Rb3AuI2 [Immm] by DFT (LDA) → calculated band gap 3.37 eV
AuLi3 [Pm-3m] by SCAN → calculated band gap 0.00 eV